α-quartz GeO2 (P3121), N on O's site next to N on O's site, charge -1, spin 1/2, about C1 symmetry, nucleus: Ge with 1 N at 1.75 Å and 3 O at 1.77 to 1.79 Å, 4.39 Å from the atom with the most spin by r2SCAN on HSE06 geometries (remark: this charge is never the stable one) => quadrupole coupling eQVzz/h of ⁷³Ge 55.5 MHz, net spin on the atom (in its Voronoi cell) 0.011 electrons